When the point defect Ni_{Al} in w-AlN (charge -1, spin 1, about Cs symmetry, nucleus: Al with 4 N at 1.83 to 1.91 Å, 3.13 Å from the atom with the most spin, mean of 2 alike) is calculated with hybrid DFT (HSE06), the ²⁷Al CQ is -5.01 MHz, the electric field gradient asymmetry parameter is 0.31 and the Voronoi spin population of the atom is 0.000 electrons.